Ga2Al2P3Sb (Amm2), neutral P vacancy (site 2 of 2), 32-atom cell / BLYP+D3(BJ) (remark: doubtful) / net magnetic moment of the simulation cell (spin only) 0.160 μB / maximum local spin moment 0.028 μB
MgMnVP2O8F2 (No. 2), neutral O vacancy (site 4 of 4), 30-atom cell / SOGGA / net magnetic moment of the simulation cell (spin only) 12 μB / maximum local spin moment 4.118 μB
Y2Sc3InN6 (No. 25), neutral Y vacancy (site 1 of 2), 24-atom cell / r2SCAN-L (remark: doubtful: the moment doesn't fit the electron count, so bands are partly filled on this k-mesh) / net magnetic moment of the simulation cell (spin only) 2.385 μB / maximum local spin moment 0.281 μB
V3Ni4Si4 (No. 71), substitutional Ge impurity at the Si site (8-fold site), 1 in 12 / r2SCAN (remark: doubtful) / net magnetic moment of the simulation cell (spin only) 10.33 μB
rhombohedral LaAlO3 (R-3c), Ru substituting for Al, 1 in 8 / r2SCAN / net magnetic moment of the simulation cell (spin only) 1 μB
ordered ZnSe0.125Te0.875 (No. 156), neutral Zn vacancy (site 3 of 8), 48-atom cell / LDA (remark: doubtful) / net magnetic moment of the simulation cell (spin only) 0.276 μB / maximum local spin moment 0.073 μB
RbNaHg2Br6 (No. 148), substitutional Ag impurity at the Hg site, 1 in 8 / AM05 / net magnetic moment of the simulation cell (spin only) 1 μB / maximum local spin moment 0.276 μB
La2S2Po (No. 164), substitutional Bi impurity at the Po site, 1 in 6 / PBEsol+D3(BJ) (remark: doubtful: the moment doesn't fit the electron count, so bands are partly filled on this k-mesh) / net magnetic moment of the simulation cell (spin only) 0.513 μB / maximum local spin moment 0.303 μB
rock-salt SrO, substitutional Si impurity at the O site, 1 in 16 / PBEsol+SOC / net magnetic moment of the simulation cell (spin only) 1.998 μB / maximum local spin moment 0.464 μB / largest absolute orbital contribution to an atom's magnetic moment 0.011 μB
Cu3FeS4 (I-42m), Bi substituting for Fe, 1 in 4 / HSE06 / net magnetic moment of the simulation cell (spin only) 8.994 μB / maximum local spin moment 3.754 μB
TiSi5C6 (No. 146), substitutional In impurity at the Ti site, 1 in 4 / r2SCAN+rVV10 / net magnetic moment of the simulation cell (spin only) 1 μB / maximum local spin moment 0.254 μB
α-MoO3, substitutional Pd impurity at the Mo site, 25% Pd / r2SCAN / net magnetic moment of the simulation cell (spin only) 2.056 μB / maximum local spin moment 0.866 μB
ordered HfS0.75Se1.25 (No. 6), neutral Se vacancy (site 2 of 5), 24-atom cell / rev-vdW-DF2 (remark: doubtful: the moment doesn't fit the electron count, so bands are partly filled on this k-mesh) / net magnetic moment of the simulation cell (spin only) 1.611 μB / maximum local spin moment 0.230 μB
Ag2HgO4 (No. 88), substitutional Zn impurity at the Ag site, 1 in 8 / LDA / net magnetic moment of the simulation cell (spin only) 0.985 μB / maximum local spin moment 0.211 μB
In2Si2O7 (Fd-3m), Se substituting for In, 1 in 8 / r2SCAN+D3(BJ)-ATM (remark: doubtful: the cell isn't fully relaxed) / net magnetic moment of the simulation cell (spin only) 1 μB / maximum local spin moment 0.291 μB
OsHCl6 (No. 12), substitutional Mn impurity at the Os site, 1 in 4 / rVV10 / net magnetic moment of the simulation cell (spin only) 0.974 μB / maximum local spin moment 2.570 μB
Ba3MgTaNbO9 (No. 156), neutral Ba vacancy (site 3 of 3), 30-atom cell / optPBE-vdW (remark: doubtful: the moment doesn't fit the electron count, so bands are partly filled on this k-mesh) / net magnetic moment of the simulation cell (spin only) 1.119 μB / maximum local spin moment 0.298 μB
Eu3B2O6 (No. 167), substitutional Si impurity at the B site, 1 in 8 / PBEsol / net magnetic moment of the simulation cell (spin only) 83 μB / maximum local spin moment 6.681 μB
Ba3Y4O9 (No. 146), substitutional Ce impurity at the Y site (site 3 of 4), 1 in 8 / PBEsol+SOC / net magnetic moment of the simulation cell (spin only) 0.986 μB / maximum local spin moment 0.648 μB / largest absolute orbital contribution to an atom's magnetic moment 0.460 μB
Bi2Si3O9 (No. 176), substitutional Ti impurity at the Bi site, 1 in 4 / PBEsol / net magnetic moment of the simulation cell (spin only) 1 μB / maximum local spin moment 0.581 μB
SrLa2O4 (Fd-3m), Hf substituting for La, 1 in 8 / vdW-DF2 (remark: doubtful: the moment doesn't fit the electron count, so bands are partly filled on this k-mesh) / net magnetic moment of the simulation cell (spin only) 0.761 μB / maximum local spin moment 0.115 μB
Ba3SrNb2O9 (No. 164), substitutional Cl impurity at the O site (6-fold site), 1 in 18 / HSE06 (remark: doubtful) / net magnetic moment of the simulation cell (spin only) 0.500 μB / maximum local spin moment 0.213 μB
Sr2LaCoMnO7 (I4mm), neutral O vacancy (next to 1 Co), 48-atom cell / HSEsol (remark: doubtful: the run may have ended in a false, metastable or unconverged electronic or spin state) / net magnetic moment of the simulation cell (spin only) 18 μB / maximum local spin moment 2.979 μB
LiLa2FeO6 (No. 148), substitutional Cr impurity at the Li site, 1 in 4 / r2SCAN (remark: not the ground state) / net magnetic moment of the simulation cell (spin only) 17 μB / maximum local spin moment 3.158 μB
W3VS7Se (No. 156), neutral S vacancy (site 6 of 7), 36-atom cell / HISS / net magnetic moment of the simulation cell (spin only) 3.149 μB / maximum local spin moment 1.197 μB
scheelite-type ScVO4, substitutional Zn impurity at the Sc site, 1 in 10 / BEEF-vdW (remark: doubtful) / net magnetic moment of the simulation cell (spin only) 0.007 μB / maximum local spin moment 0.000 μB
2H-BaNiO3 (P63/mmc), W substituting for Ni, 1 in 6 / PBEsol / net magnetic moment of the simulation cell (spin only) 2 μB / maximum local spin moment 0.634 μB
FrRbMnF6 (No. 216), neutral Fr vacancy, 36-atom cell / HLE17 / net magnetic moment of the simulation cell (spin only) 11 μB / maximum local spin moment 2.806 μB
2H-YCuO2 (No. 194), substitutional Cd impurity at the Y site, 1 in 8 / r2SCAN+rVV10 / net magnetic moment of the simulation cell (spin only) 1 μB / maximum local spin moment 0.114 μB
MgLa2GeO6 (R-3), Sb substituting for Mg, 1 in 7 / PBEsol / net magnetic moment of the simulation cell (spin only) 1 μB / maximum local spin moment 0.138 μB
Be2CuGaSe4 (No. 121), substitutional Co impurity at the Cu site, 1 in 4 / LDA / net magnetic moment of the simulation cell (spin only) 2.002 μB / maximum local spin moment 1.673 μB
Ta2VO6 (P-31m), neutral H interstitial, 27-atom cell / PBEsol (remark: doubtful: the moment doesn't fit the electron count, so bands are partly filled on this k-mesh) / net magnetic moment of the simulation cell (spin only) 9.331 μB / maximum local spin moment 2.264 μB